Simulation summary

When tetragonal Sr2CoAuN [P4/mmm] is calculated with r2SCAN, the enthalpy of formation is -0.63 eV per atom.
We ran PBEsol on orthorhombic K3Na6As2P [Immm] and found that its polycrystalline longitudinal sound velocity is 4.099 km/s, its polycrystalline shear wave velocity is 2.378 km/s and its elastic Debye temperature θD is 272.1 K.